Calculated properties

LAK on r2SCAN geometries run on amorphous 2:1:1 indium-gallium-zinc oxide, O atom (bonded to 1 Ga and 2 Zn; 3.11 Å from the defect) at an O vacancy holding one H (charge -1; as H on metal; the missing O was bonded to 1 In, 1 Ga and 1 Zn; nearest metals Ga at 1.5 Å, In at 1.9 Å, Zn at 2.4 Å, Ga at 3.4 Å and Ga at 3.6 Å) (remark: such values missed their lab check; a learned potential made the glass; it may ionize in a larger cell; metals trap two of the electrons, and in HSE06 such forms are almost never as stable as charge +1) finished: C_Q(¹⁷O) = 3.94 MHz
r2SCAN with semicore states run on a-InZnO (In:Zn = 2:1), O atom (bonded to 4 In at 2.04 to 2.35 Å), quenched, defect-free, sample ID 8 (remark: such values missed their lab check; a learned potential made the glass) finished: C_Q(¹⁷O) = -1.84 MHz
LAK on r2SCAN geometries run on a-InGaO (In:Ga = 1:2), O atom (bonded to 2 In and 1 Ga; 3.18 Å from the defect) at interstitial H (charge +1; as a hydroxyl; nearest metals Ga at 2.4 Å, Ga at 2.5 Å, In at 2.6 Å, Ga at 2.9 Å and In at 3.3 Å) (remark: such values missed their lab check; a learned potential made the glass; includes a lasting rearrangement of the glass) finished: C_Q(¹⁷O) = 5.28 MHz
r2SCAN run on a-InGaO (In:Ga = 3:1), O atom (bonded to 4 In; 3.98 Å from the defect) at an O vacancy with one H 3.6 Å away (charge -1; as H on metal; the missing O was bonded to 3 In and 1 Ga; the metals nearest to the vacant site are Ga at 1.3 Å, In at 1.7 Å, In at 2.6 Å, In at 2.6 Å and In at 3.7 Å) (remark: such values missed their lab check; a learned potential made the glass; metals trap two of the electrons, and in HSE06 such forms are almost never as stable as charge +1) finished: C_Q(¹⁷O) = 1.63 MHz, ηQ = 0.89
HSE06 on r2SCAN geometries run on a-InGaO (In:Ga = 1:1), O atom (bonded to 2 In and 1 Ga; 3.55 Å from the defect) at an O vacancy holding two H (charge +2; as one H on metal and a hydroxyl; the missing O was bonded to 2 In and 2 Ga; nearest metals Ga at 2.0 Å, In at 2.3 Å, Ga at 2.3 Å, In at 3.0 Å and In at 3.3 Å) (remark: such values missed their lab check; a learned potential made the glass) finished: C_Q(¹⁷O) = 6.55 MHz
r2SCAN run on a-GaZnO (Ga:Zn = 1:5), O atom (neighbours Zn at 1.91 Å (which has 4 O), Zn at 1.92 Å (4 O), Zn at 1.92 Å (4 O), Zn at 2.41 Å (4 O); 2.79 Å from the defect) at interstitial H (charge -1; as H on metal; nearest metals Zn at 1.6 Å, Zn at 1.6 Å, Zn at 2.8 Å, Zn at 2.9 Å and Zn at 3.2 Å) (remark: such values missed their lab check; a learned potential made the glass; usually not the lowest form at this charge; includes a lasting rearrangement of the glass) finished: C_Q(¹⁷O) = 2.23 MHz, ηQ = 0.38
LAK on r2SCAN geometries run on a-InZnO (In:Zn = 5:1), O atom (bonded to 3 In; to 4 In without the defect; 3.34 Å from the defect) at interstitial H (charge -1; as a hydroxyl; nearest metals Zn at 2.4 Å, In at 2.6 Å, In at 2.9 Å, In at 3.0 Å and In at 3.0 Å) (remark: such values missed their lab check; a learned potential made the glass; the structure isn't a minimum in HSE06; it may ionize in a larger cell; metals trap two of the electrons, and in HSE06 such forms are almost never as stable as charge +1; includes a lasting rearrangement of the glass) finished: C_Q(¹⁷O) = 2.38 MHz
r2SCAN run on In₂O₃ with an amorphous structure, O atom (bonded to 3 In; 2.82 Å from the defect) at an O vacancy (charge 0; the missing O was bonded to 4 In; nearest metals In at 1.9 Å, In at 2.0 Å, In at 2.4 Å, In at 2.5 Å and In at 3.6 Å) (remark: such values missed their lab check; a learned potential made the glass; it may ionize in a larger cell) finished: C_Q(¹⁷O) = 4.78 MHz, ηQ = 0.57
LAK on r2SCAN geometries run on amorphous In-Ga-Zn oxide (In:Ga:Zn = 1:2:1), O atom (bonded to 3 Ga; 3.64 Å from the defect) at an O vacancy (charge +2; the missing O was bonded to 1 In and 2 Zn; nearest metals Zn at 2.0 Å, In at 2.0 Å, Zn at 2.1 Å, Ga at 3.5 Å and In at 3.7 Å) (remark: such values missed their lab check; a learned potential made the glass; includes a lasting rearrangement of the glass) finished: C_Q(¹⁷O) = 3.82 MHz
LAK on r2SCAN geometries run on amorphous InGaZnO₄ quenched at 270 K/ps, O atom (bonded to 1 In, 1 Ga and 1 Zn; to 2 In and 1 Ga without the defect; 2.22 Å from the defect) at an O vacancy with one H 4.6 Å away (charge +1; as H on metal; the missing O was bonded to 1 In and 3 Zn; the metals nearest to the vacant site are Zn at 1.9 Å, Zn at 2.3 Å, In at 2.6 Å, Zn at 2.9 Å and Ga at 3.2 Å) (remark: such values missed their lab check; a learned potential made the glass; includes a lasting rearrangement of the glass) finished: C_Q(¹⁷O) = 3.60 MHz
r2SCAN run on amorphous 4:1:1 indium-gallium-zinc oxide, O atom (bonded to 1 In, 1 Ga and 1 Zn; 3.92 Å from the defect) at interstitial H (charge +1; as a hydroxyl; nearest metals Zn at 2.4 Å, Zn at 2.5 Å, In at 2.6 Å, Ga at 2.6 Å and Ga at 2.8 Å) (remark: such values missed their lab check; a learned potential made the glass) finished: C_Q(¹⁷O) = 5.22 MHz, ηQ = 0.21
LAK on r2SCAN geometries run on a-GaZnO (Ga:Zn = 5:1), O atom (bonded to 2 Ga and 1 Zn; 2.69 Å from the defect) at an O vacancy holding one H (charge -1; as H on metal; the missing O was bonded to 2 Ga and 1 Zn; nearest metals Ga at 1.6 Å, Ga at 1.6 Å, Zn at 2.3 Å, Ga at 2.9 Å and Ga at 3.1 Å) (remark: such values missed their lab check; a learned potential made the glass; metals trap two of the electrons) finished: C_Q(¹⁷O) = 5.32 MHz
HSE06 on r2SCAN geometries run on amorphous In-Zn oxide (In:Zn = 1:1), O atom (bonded to 1 In and 3 Zn; 3.26 Å from the defect) at an O vacancy (charge +2; the missing O was bonded to 4 In; nearest metals In at 2.2 Å, In at 2.3 Å, In at 2.4 Å, In at 2.8 Å and Zn at 3.2 Å) (remark: such values missed their lab check; a learned potential made the glass; the sign means little, as η is near 1) finished: C_Q(¹⁷O) = -2.20 MHz
r2SCAN run on amorphous 2:3:1 indium-gallium-zinc oxide, O atom (bonded to 2 In and 1 Ga; 3.02 Å from the defect) at an O vacancy (charge 0; the missing O was bonded to 3 In; nearest metals In at 1.4 Å, In at 2.1 Å, In at 2.2 Å, Ga at 3.1 Å and Zn at 3.3 Å) (remark: such values missed their lab check; a learned potential made the glass) finished: C_Q(¹⁷O) = 6.26 MHz, ηQ = 0.23
HSE06 on r2SCAN geometries run on a-GaZnO (Ga:Zn = 2:1), O atom (neighbours Ga at 1.87 Å (which has 3 O), Ga at 1.88 Å (5 O), Ga at 1.98 Å (5 O); 3.06 Å from the defect) at an O vacancy (charge 0; the missing O was bonded to 3 Ga; nearest metals Ga at 1.4 Å, Ga at 1.6 Å, Ga at 2.0 Å, Zn at 3.4 Å and Ga at 3.5 Å) (remark: such values missed their lab check; a learned potential made the glass) finished: C_Q(¹⁷O) = 5.09 MHz, ηQ = 0.56
LAK on r2SCAN geometries run on a-InGaO (In:Ga = 1:5), O atom (bonded to 1 In and 2 Ga at 1.83 to 2.19 Å), quenched, defect-free, sample ID 5 (remark: such values missed their lab check; a learned potential made the glass) finished: C_Q(¹⁷O) = 4.92 MHz
LAK on r2SCAN geometries run on amorphous 3:2:1 indium-gallium-zinc oxide, O atom (bonded to 1 In and 2 Ga at 1.84 to 2.23 Å), quenched, defect-free, sample ID 4 (remark: such values missed their lab check; a learned potential made the glass) finished: C_Q(¹⁷O) = 3.86 MHz
r2SCAN run on amorphous 2:1:2 indium-gallium-zinc oxide, O atom (bonded to 1 In, 1 Ga and 1 Zn; 3.19 Å from the defect) at an O vacancy holding one H (charge +1; as H on metal; the missing O was bonded to 2 In and 1 Ga; nearest metals In at 2.0 Å, Ga at 2.0 Å, In at 2.1 Å, Ga at 3.2 Å and Zn at 3.6 Å) (remark: such values missed their lab check; a learned potential made the glass; includes a lasting rearrangement of the glass; the sign means little, as η is near 1) finished: C_Q(¹⁷O) = 4.56 MHz, ηQ = 0.91
HSE06 on r2SCAN geometries run on amorphous 1:1:2 indium-gallium-zinc oxide, O atom (bonded to 1 Ga and 2 Zn; 3.33 Å from the defect) at interstitial H (charge +1; as a hydroxyl; nearest metals Zn at 2.4 Å, Zn at 2.6 Å, Zn at 2.8 Å, Ga at 2.9 Å and In at 3.0 Å) (remark: such values missed their lab check; a learned potential made the glass; includes a lasting rearrangement of the glass) finished: C_Q(¹⁷O) = 5.18 MHz
r2SCAN run on a-GaZnO (Ga:Zn = 1:2), O atom (bonded to 1 Ga and 3 Zn; 3.48 Å from the defect) at an O vacancy holding two H (charge +2; as one H on metal and a hydroxyl; the missing O was bonded to 1 Ga and 3 Zn; nearest metals Zn at 1.7 Å, Zn at 2.0 Å, Zn at 2.9 Å, Ga at 3.0 Å and Zn at 3.1 Å) (remark: such values missed their lab check; a learned potential made the glass; includes a lasting rearrangement of the glass) finished: C_Q(¹⁷O) = -2.94 MHz, ηQ = 0.49
r2SCAN run on a-InZnO (In:Zn = 1:3), O atom (bonded to 3 In and 1 Zn; 3.80 Å from the defect) at an O vacancy (charge +2; the missing O was bonded to 1 In and 4 Zn; nearest metals Zn at 2.0 Å, Zn at 2.1 Å, Zn at 2.3 Å, In at 2.4 Å and Zn at 3.0 Å) (remark: such values missed their lab check; a learned potential made the glass; includes a lasting rearrangement of the glass) finished: C_Q(¹⁷O) = -1.27 MHz, ηQ = 0.88
r2SCAN run on amorphous In-Ga oxide (In:Ga = 2:1), O atom (of a hydroxyl; neighbours In at 2.09 Å (which has 5 O), In at 2.12 Å (6 O); H at 0.981 Å; 0.98 Å from the defect) at an O vacancy holding two H (charge +2; as one H on metal and a hydroxyl; the missing O was bonded to 2 In and 2 Ga; nearest metals Ga at 1.9 Å, In at 2.2 Å, In at 2.3 Å, Ga at 3.3 Å and Ga at 3.5 Å) (remark: such values missed their lab check; a learned potential made the glass; the sign means little, as η is near 1) finished: C_Q(¹⁷O) = 6.26 MHz, ηQ = 0.86
HSE06 on r2SCAN geometries run on amorphous 1:4:1 indium-gallium-zinc oxide, O atom (bonded to 1 In, 1 Ga and 1 Zn; 2.80 Å from the defect) at interstitial H (charge -1; as H on metal; nearest metals In at 1.9 Å, In at 2.1 Å, Ga at 2.8 Å, In at 3.0 Å and Ga at 3.0 Å) (remark: such values missed their lab check; a learned potential made the glass; usually not the lowest form at this charge) finished: C_Q(¹⁷O) = 5.09 MHz
r2SCAN run on amorphous 1:3:6 indium-gallium-zinc oxide, O atom (bonded to 3 Zn; 3.39 Å from the defect) at an O vacancy holding one H (charge +1; as H on metal; the missing O was bonded to 2 Ga and 1 Zn; nearest metals Ga at 1.8 Å, Ga at 1.8 Å, Zn at 2.6 Å, Zn at 3.2 Å and Ga at 3.4 Å) (remark: such values missed their lab check; a learned potential made the glass) finished: C_Q(¹⁷O) = 4.11 MHz, ηQ = 0.41
r2SCAN run on amorphous 2:1:3 indium-gallium-zinc oxide, O atom (bonded to 2 In and 2 Zn; 3.63 Å from the defect) at interstitial H (charge +1; as a hydroxyl; nearest metals In at 2.6 Å, Ga at 2.6 Å, In at 2.7 Å, In at 3.1 Å and In at 3.2 Å) (remark: such values missed their lab check; a learned potential made the glass; includes a lasting rearrangement of the glass; the sign means little, as η is near 1) finished: C_Q(¹⁷O) = -1.77 MHz, ηQ = 0.94
r2SCAN run on amorphous 10:1:1 indium-gallium-zinc oxide, O atom (of a hydroxyl; neighbours In at 2.14 Å (which has 5 O), In at 2.17 Å (6 O); H at 0.966 Å; 0.97 Å from the defect) at interstitial H (charge +1; as a hydroxyl; nearest metals In at 2.8 Å, Zn at 2.8 Å, In at 2.9 Å, Ga at 3.4 Å and In at 3.7 Å) (remark: such values missed their lab check; a learned potential made the glass; includes a lasting rearrangement of the glass; the sign means little, as η is near 1) finished: C_Q(¹⁷O) = -7.00 MHz, ηQ = 0.91
HSE06 on r2SCAN geometries run on amorphous 1:3:2 indium-gallium-zinc oxide, O atom (bonded to 2 In, 1 Ga and 1 Zn; 3.69 Å from the defect) at an O vacancy (charge +2; the missing O was bonded to 1 In, 2 Ga and 1 Zn; nearest metals In at 2.1 Å, Zn at 2.3 Å, Ga at 2.4 Å, Ga at 2.4 Å and In at 2.8 Å) (remark: such values missed their lab check; a learned potential made the glass) finished: C_Q(¹⁷O) = 3.12 MHz
LAK on r2SCAN geometries run on amorphous 5:1:6 indium-gallium-zinc oxide, O atom (bonded to 2 In and 2 Zn; 2.70 Å from the defect) at interstitial H (charge -1; as H on metal; nearest metals Zn at 1.6 Å, Zn at 1.7 Å, In at 3.1 Å, In at 3.4 Å and Zn at 3.4 Å) (remark: such values missed their lab check; a learned potential made the glass; usually not the lowest form at this charge; includes a lasting rearrangement of the glass) finished: C_Q(¹⁷O) = 4.34 MHz
HSE06 on r2SCAN geometries run on amorphous Ga-Zn oxide (Ga:Zn = 1:1), O atom (bonded to 1 Ga and 2 Zn; 3.16 Å from the defect) at an O vacancy holding one H (charge +1; as H on metal; the missing O was bonded to 1 Ga and 3 Zn; nearest metals Zn at 2.0 Å, Zn at 2.0 Å, Ga at 2.1 Å, Zn at 2.1 Å and Ga at 3.2 Å) (remark: such values missed their lab check; a learned potential made the glass; the sign means little, as η is near 1) finished: C_Q(¹⁷O) = 4.86 MHz
r2SCAN with semicore states run on a-InZnO (In:Zn = 1:2), O atom (bonded to 1 In and 3 Zn at 1.96 to 2.21 Å), quenched, defect-free, sample ID 5 (remark: such values missed their lab check; a learned potential made the glass) finished: C_Q(¹⁷O) = -1.87 MHz
LAK on r2SCAN geometries run on amorphous 3:1:1 indium-gallium-zinc oxide, O atom (bonded to 2 In and 2 Zn; 3.68 Å from the defect) at interstitial H (charge +1; as a hydroxyl; nearest metals Zn at 2.3 Å, In at 2.6 Å, In at 2.6 Å, In at 2.6 Å and In at 3.0 Å) (remark: such values missed their lab check; a learned potential made the glass; the structure isn't a minimum in HSE06; includes a lasting rearrangement of the glass) finished: C_Q(¹⁷O) = 2.11 MHz